Calculated properties

Crystal & Space group & Case & Method & Remark & Computed energy gap [eV] \\
\hline
Cs2 Hf2 Hg3 S8 & #2 & - & HSE & - & 3.07 \\
Y2RuNiZn & Imm2 & +2% biaxial strain in the (001) plane & PBEsol+DMFT & - & 0.00 \\
ordered FrNaTe$_{0.5}$Se$_{0.5}$ & #74 & - & r2SCAN+D4 & - & 2.16 \\
ordered CdSe$_{0.5}$Te$_{0.5}$ & #115 & -1.5% uniaxial deformation along [001] & HSE & - & 1.35 \\
Hf3Si2 & P4/mbm & -3% biaxial strain in the (110) plane & AM05 & - & 0.00 \\
Al3 As1 Ga1 N2 P1 & #8 & - & HSE & - & 0.00 \\
Al1 Sn1 Y6 & #123 & in the unit cell of Sc$_{6}$AlSn & LDA & - & 0.00 \\
Mo1 Si1 V1 & #46 & - & TPSS & - & 0.00 \\
Mn3FeAl6 & Amm2 & - & AM05 & - & 0.00 \\
Fe1 Ga2 S4 & #111 & - & HSE & not the ground state & 2.38 \\
Mg2 O4 Ti1 & #164 & - & DD-r2SCANH & - & 7.63 \\
Rb2LiIrO6 & Fm-3m & - & SCAN0 & - & 1.90 \\
HfRuIBr5 & Cm & - & TPSSh & - & 2.49 \\
Al1 In1 Mg1 O4 & #160 & - & GW (G₀W₀@r2SCAN) & - & 4.85 \\
SnGe4SiN8 & R3m & - & SCAN+rVV10 & - & 1.97 \\
Ag1 K2 Rb3 Sb2 & #166 & - & r²SCAN & - & 1.25 \\